Formula & Space group & System & Theory & Remark & Total magnetic moment per atom [μB per atom] \\
\hline
GeNi2V & I4/mmm & - & OFR2 & - & 0.2 \\
Co6FeNiPd2 & Amm2 & - & PBEsol & - & 1.4 \\
Mn2GeCl6 & C2/m & spins up-down-up-down & LDA & - & 0.0 \\
CuFe2Se4 & C2/m & - & PBEsol & - & 0.2 \\
CoPt2W & Cmcm & pressurized to 6 GPa & HSE06 & - & 0.7 \\
HfSeTe3V & Pm & - & r²SCAN+rVV10 & - & 0.2 \\
NiO6Sr2W & I4/m & uniaxial strain ∥ [001]: +2% & r2SCAN & - & 0.2 \\
Mn2RhAuSb2 & P-4m2 & - & HSE06 & - & 1.4 \\
FeS4W3 & P-1 & - & HSE06 & - & 0.5 \\
ErAlB2O6 & R-3 & - & PBEsol & - & 0.3 \\
Co6Rh & C2/m & - & PBEsol & - & 1.5 \\
infinite-layer NiO2Y & - & - & HSEsol & doubtful & 0.2 \\
Cs2CrClBr5 & I4mm & -2.4% biaxial strain in the (001) plane & AM05 & - & 0.3 \\
BeMnSe2 & P-4m2 & up-up-down spin configuration & PBEsol & - & 0.4 \\
AlCoHgRh & F-43m & same cell size and shape as RhCoZnAl & r2SCAN & - & 0.1 \\
CuFeGa2Rh4 & P4/mmm & - & MGGAC & - & 0.6 \\